Calculated properties

CaTlSCl, ultrathin sheet by HSE => theoretical band gap E_g 3.65 eV
Sr6SeTeS4 [C2] by HSE => average volume per atom 29.7 Å3/atom
Cs2NiRhS4 [P2/m], superlattice with a 3 + 3 repeat by r²SCAN => average volume per atom 22.3 Å3/atom
MnFeCo2Si2 [Pmc21], superlattice with a 1 + 1 repeat by HSE (remark: doubtful) => average volume per atom 11.9 Å3/atom
Ba2HgSn [P4/mmm] by GGA-PBEsol => average volume per atom 35.9 Å3/atom
CsPbAs [R3m] by GGA-PBEsol => heat of formation -0.34 eV atom⁻¹
SrCaAu2Zn2 [Pmc21], 1 + 1 superlattice by HSE => theoretical band gap E_g 0.00 eV
In2Ga2PN2Sb [P-4], superlattice with a 2 + 2 repeat by MVS => theoretical band gap E_g 0.59 eV
Ni2AgPb [I4/mmm] by GGA-PBEsol => heat of formation 0.16 eV atom⁻¹
LaMn2 [Fd-3m] by PET-OMat-S (machine-learned potential) (remark: not the ground state) => average volume per atom 17.6 Å3/atom
TiPt2Se3S3 [R3], 1 + 1 superlattice by r2SCAN+D3(BJ) => heat of formation -0.73 eV atom⁻¹
ZrTiSe2S2 [Pm], superlattice with a 1 + 1 repeat by r2SCAN+D3(BJ) => average distance from Se to its 3 nearest neighbors 2.627 Å, average distance from S to its 3 nearest neighbors 2.487 Å
MoW [P4/nmm], superlattice with a 4 + 4 repeat by GGA-PBEsol => compression modulus 302 GPa
Ti10VCr [P-62m], superlattice with a 1 + 1 repeat by DFT-LDA => magnetization M 0.21 Bohr magnetons per atom
MnPtNi6 [P4/mmm], 1 + 1 superlattice by GGA-PBEsol => magnetization M 0.81 Bohr magnetons per atom
CuAlTe2 [I-42d] by r²SCAN => CBM effective mass 0.14 m_0